RPBE at r²SCAN's lattice predicts that an Al_Zr-N_O pair in HfZrO₄ (Pc) (polar orthorhombic phase, alternating Hf and Zr (001) planes, +3 charge state, 3-fold coordinated O site, C1 symmetry) has an interatomic distance d_N–O from the defect N, averaged over 2 adjacent O atoms of 1.361 Å and an interatomic distance d_Al–O from the defect Al, averaged over 3 adjacent O atoms of 1.833 Å.